manganese at the Σ13 (431) symmetric tilt boundary about the [-111] axis in fcc copper, solute in place of Cu, solute density per area 1.02 nm⁻² / PBEsol + Landauer transport (remark: the same calculation in r2SCAN missed its lab check on pure metals' clean boundaries; the functionals differ widely on the added resistance; what a magnetic solute adds depends strongly on the functional; may not be converged) / spin-up resistance-area product: 0.298 fΩ m² / specific resistance for spin-down electrons: 0.382 fΩ m²